DFT results

We ran ωB97M-V//ωB97X-D3(BJ) on gaseous TiCl2Br2 (name: dibromodichlorotitanium) and found that its vertical ionization energy is 10.87 eV.
When gaseous MeCH=NH (name: ethanimine) is calculated with r2SCAN-D4//ωB97X-D3(BJ) (remark: this method's mean absolute error is over its lab check's limit), the vertical ionization energy is 9.96 eV.
When gaseous ICl3 (name: iodine trichloride) is calculated with B2GP-PLYP-D3(BJ)//ωB97X-D3(BJ) (remark: not checked against measurements), the vertical ionization energy is 10.17 eV, the adiabatic ionization energy (the cation is rearranged) is 9.53 eV, the vertical electron affinity is 2.47 eV, the adiabatic electron affinity is 3.77 eV and the anion vertical detachment energy is 4.46 eV.
When gaseous TiMe3 (name: trimethyltitanium) is calculated with ωB97M-V//ωB97X-D3(BJ) (remark: not checked against measurements), the vertical ionization energy is 7.43 eV, the adiabatic ionization energy is 6.99 eV and the vertical electron affinity is 0.19 eV.
When gaseous CoI(CO)2 (name: dicarbonyliodocobalt) is calculated with r2SCAN-D4//ωB97X-D3(BJ) (remark: not checked against measurements; lacks the spin-orbit correction), the vertical ionization energy is 8.74 eV.
We ran ωB97M-V//ωB97X-D3(BJ) on gaseous Ga(allyl)Me (name: (allyl)(methyl)gallium) (remark: not checked against measurements) and found that its vertical ionization energy is 6.89 eV, its adiabatic ionization energy is 5.89 eV, its vertical electron affinity is 0.85 eV, its adiabatic electron affinity is 1.31 eV and its anion vertical detachment energy is 1.63 eV.
When gaseous Fe(C4H6) (name: (butadiene)iron) is calculated with ωB97M-V//ωB97X-D3(BJ) (remark: not checked against measurements; spin-contaminated), the vertical ionization energy is 6.73 eV and the vertical electron affinity is 0.50 eV.
When gaseous ScCl3(NHMe2) (name: trichloro(dimethylamine)scandium) is calculated with PBE0-D3(BJ)//ωB97X-D3(BJ) (remark: not checked against measurements), the vertical ionization energy is 10.35 eV, the adiabatic ionization energy (the cation is in loosely held pieces) is 9.31 eV, the adiabatic electron affinity is 0.57 eV and the anion vertical detachment energy is 1.36 eV.
When gaseous P(OH)2 (name: dihydroxophosphorus) is calculated with B2GP-PLYP-D3(BJ)//ωB97X-D3(BJ) (remark: not checked against measurements), the vertical ionization energy is 7.59 eV and the adiabatic ionization energy is 7.12 eV.
We ran r2SCAN-D4//ωB97X-D3(BJ) on gaseous LaOBr (name: bromooxolanthanum) (remark: not checked against measurements) and found that its vertical ionization energy is 8.70 eV, its adiabatic ionization energy is 8.85 eV, its vertical electron affinity is 0.99 eV, its adiabatic electron affinity is 1.03 eV and its anion vertical detachment energy is 1.10 eV.
When gaseous Sn(vinyl)3 (name: trivinyltin) is calculated with B2GP-PLYP-D3(BJ)//ωB97X-D3(BJ) (remark: not checked against measurements), the vertical ionization energy is 7.09 eV, the adiabatic ionization energy is 6.14 eV, the vertical electron affinity is 1.29 eV, the adiabatic electron affinity is 1.96 eV and the anion vertical detachment energy is 2.52 eV.
When gaseous TaCl3(NH2) (name: amidotrichlorotantalum) is calculated with PBE0-D3(BJ)//ωB97X-D3(BJ) (remark: not checked against measurements), the vertical ionization energy is 7.12 eV, the adiabatic ionization energy is 6.69 eV, the vertical electron affinity is 0.71 eV, the adiabatic electron affinity is 1.21 eV and the anion vertical detachment energy is 2.11 eV.
When gaseous Si(O)H (name: hydridooxosilicon) is calculated with CCSD(T)//ωB97X-D3(BJ) (remark: not checked against measurements), the vertical ionization energy is 9.60 eV, the adiabatic ionization energy (the cation is rearranged) is 6.27 eV, the vertical electron affinity is 1.77 eV, the adiabatic electron affinity is 2.02 eV and the anion vertical detachment energy is 2.14 eV.
When gaseous SiF(NH3) (name: amminefluorosilicon) is calculated with r2SCAN-D4//ωB97X-D3(BJ) (remark: not checked against measurements), the vertical ionization energy is 6.24 eV, the adiabatic ionization energy is 6.13 eV, the adiabatic electron affinity (the anion is in loosely held pieces) is 0.39 eV and the anion vertical detachment energy (the anion is in loosely held pieces) is 1.37 eV.
We ran r2SCAN-D4//ωB97X-D3(BJ) on gaseous InBr3(CO) (name: tribromo(carbonyl)indium) (remark: not checked against measurements) and found that its vertical ionization energy is 9.85 eV, its adiabatic ionization energy is 9.67 eV, its vertical electron affinity is 0.97 eV, its adiabatic electron affinity (the anion is in loosely held pieces) is 2.30 eV and its anion vertical detachment energy (the anion is in loosely held pieces) is 3.40 eV.
When gaseous Ta(OMe)3 (name: trimethoxotantalum) is calculated with B2GP-PLYP-D3(BJ)//ωB97X-D3(BJ) (remark: not checked against measurements), the vertical ionization energy is 5.75 eV and the adiabatic ionization energy is 5.66 eV.